DFT results

We ran HSE06 hybrid DFT on monoclinic IrTi₄Zr(1 0 0) surface (C2/m) (12.1 Å film) and found that its density of states within about 0.2 eV of the Fermi level is 0.498 states/eV per atom.
We ran optB88-vdW on tetragonal GaSbSn₂(1 1 0) surface (I4̄2d) (9.0 Å film) (remark: doubtful) and found that its density of states within about 0.2 eV of the Fermi level is 0.175 states/eV per atom.
When cubic Au₂GaZr(1 1 0) surface (Fm3̄m) (9.3 Å film) is calculated with r2SCAN+SOC, the density of states within about 0.2 eV of the Fermi level is 0.643 states/eV per atom.
When trigonal AlAs₂B₃P₂ (P3m1) is calculated with DFT (PBEsol), the density of states within about 0.2 eV of the Fermi level is 0.210 states/eV per atom, the shear modulus (Hill average) is 66.68 GPa, the Young's modulus (Hill average) is 167.4 GPa, the elastic constant C11 is 185.8 GPa, the elastic constant C12 is 47.80 GPa and the elastic constant C13 is 75.95 GPa.
We ran BEEF-vdW on orthorhombic BiCaPd(1 0 0) surface (Pnma) (14.8 Å film) and found that its density of states within about 0.2 eV of the Fermi level is 0.473 states/eV per atom.
We ran DFT (PBEsol) on the (110) surface of W8Mo (I4/mmm) (6.7 Å film) and found that its density of states within about 0.2 eV of the Fermi level is 0.859 states/eV per atom.
We ran vdW-DF2 on the (311) surface of γ′-Ni3Al (Pm-3m) (6.4 Å film) and found that its density of states within about 0.2 eV of the Fermi level is 1.051 states/eV per atom, its spin polarisation near the Fermi level is -33.15 % and its largest spin moment on one atom is 0.311 μB.
We ran r2SCAN meta-GGA on a (110)-oriented film of InLaMgSr (about 14 Å thick, with Cd for the outermost In) and found that its density of states within about 0.2 eV of the Fermi level is 0.923 states/eV per atom.
When tetragonal Ag₃Te₂ (P4̄2₁m) is calculated with HSE06 hybrid DFT, the density of states within about 0.2 eV of the Fermi level is 0.631 states/eV per atom.
When tetragonal ScSiSm (I4/mmm) is calculated with HSE06 hybrid DFT, the density of states within about 0.2 eV of the Fermi level is 0.260 states/eV per atom, the spin polarisation near the Fermi level is 56.34 % and the largest spin moment on one atom is 5.832 μB.
When a (110)-oriented film of AuGaZn₂ (about 7 Å thick, with Hf for the outermost Au) is calculated with rMS-RPBEl, the density of states within about 0.2 eV of the Fermi level is 0.505 states/eV per atom.
We ran r2SCAN+SOC on monoclinic AgPd₈Zn₂(1 0 0) surface (C2/m) (19.6 Å film) and found that its density of states within about 0.2 eV of the Fermi level is 0.739 states/eV per atom.
We ran vdW-DF3-opt2 on tetragonal Hf₄Rh₃Zn(1 0 0) surface (I4/mmm) (11.6 Å film) and found that its density of states within about 0.2 eV of the Fermi level is 0.669 states/eV per atom.
When rhombohedral BiMg₅(101̄0) surface (R32) (6.4 Å film) is calculated with HSE06 hybrid DFT (remark: doubtful), the density of states within about 0.2 eV of the Fermi level is 0.290 states/eV per atom.
When Mn3B2 (P4/mbm) is calculated with HSE06 hybrid DFT, the density of states within about 0.2 eV of the Fermi level is 0.430 states/eV per atom, the spin polarisation near the Fermi level is -6.46 % and the largest spin moment on one atom is 2.740 μB.
We ran vdW-DF2 on orthorhombic AgGaSc(1 0 0) surface (Immm) (6.7 Å film) and found that its density of states within about 0.2 eV of the Fermi level is 1.058 states/eV per atom.
When orthorhombic Ge₃MgSr(1 1 0) surface (Cmcm) (8.5 Å film) is calculated with DFT-LDA, the density of states within about 0.2 eV of the Fermi level is 0.336 states/eV per atom.
We ran r2SCAN meta-GGA on rhombohedral FeLa₂O₆Pd(112̄0) surface (R3̄) (11.3 Å film) (remark: not the ground state) and found that its density of states within about 0.2 eV of the Fermi level is 0.111 states/eV per atom, its spin polarisation near the Fermi level is 98.14 % and its largest spin moment on one atom is 3.612 μB.
When a (110)-oriented film of NbSiTa (about 9 Å thick ({112} on the underlying tetragonal axes), with W for the outermost Ta) is calculated with r2SCAN meta-GGA, the density of states within about 0.2 eV of the Fermi level is 0.705 states/eV per atom.
When tetragonal Ag₃La₅(1 1 0) surface (P4/mmm) (13.3 Å film) is calculated with HSEsol, the density of states within about 0.2 eV of the Fermi level is 0.839 states/eV per atom.
We ran r2SCAN meta-GGA on monoclinic Ca₂Sr₅(1 1 0) surface (C2/m) (10.6 Å film) and found that its density of states within about 0.2 eV of the Fermi level is 1.315 states/eV per atom.
We ran r2SCAN meta-GGA on hexagonal BaZn (P6₃/mmc) and found that its density of states within about 0.2 eV of the Fermi level is 0.797 states/eV per atom.
When the (001) surface of HfCoAl2 (Cmcm) (13.2 Å film) is calculated with HSE06 hybrid DFT, the density of states within about 0.2 eV of the Fermi level is 0.220 states/eV per atom.
We ran r2SCAN meta-GGA on rhombohedral AuNiPd₂(112̄0) surface (R3̄m) (6.9 Å film) and found that its density of states within about 0.2 eV of the Fermi level is 0.657 states/eV per atom, its spin polarisation near the Fermi level is -41.05 % and its largest spin moment on one atom is 1.176 μB.
We ran optPBE-vdW on rhombohedral LaMg₂Sn₂Zn₂(112̄0) surface (R3̄m) (11.7 Å film) (remark: doubtful) and found that its density of states within about 0.2 eV of the Fermi level is 0.414 states/eV per atom.
When tetragonal AlMg₄Sc₅ (P4/mmm) is calculated with HISS, the density of states within about 0.2 eV of the Fermi level is 0.630 states/eV per atom.
We ran r2SCAN+rVV10 on Pd2In (C2/m) and found that its density of states within about 0.2 eV of the Fermi level is 0.273 states/eV per atom.
We ran HISS on tetragonal FeMo₂Ta₃(1 1 0) surface (P4/mmm) (8.9 Å film) and found that its density of states within about 0.2 eV of the Fermi level is 0.546 states/eV per atom, its spin polarisation near the Fermi level is 1.94 % and its largest spin moment on one atom is 2.806 μB.
We ran r2SCAN meta-GGA on a (10-11) film of Al (about 11 Å thick) and found that its density of states within about 0.2 eV of the Fermi level is 0.456 states/eV per atom.
We ran DFT (PBEsol) on tetragonal Ba₂InO₄(1 0 0) surface (I4/mmm) (10.5 Å film) and found that its density of states within about 0.2 eV of the Fermi level is 1.212 states/eV per atom.
When monoclinic HfSTe₅Zr₂ (Cm) is calculated with HSE03, the density of states within about 0.2 eV of the Fermi level is 0.149 states/eV per atom.
We ran vdW-DF-C09 on orthorhombic CrMo₄W₄(0 1 0) surface (Fmmm) (4.7 Å film) and found that its density of states within about 0.2 eV of the Fermi level is 0.984 states/eV per atom.